{"compound": "ordered Mg3PdAl0.5Ga0.5", "space_group": "Pmm2", "method": "r²SCAN", "mean distance from Al to its 10 nearest neighbours [Å]": 2.868}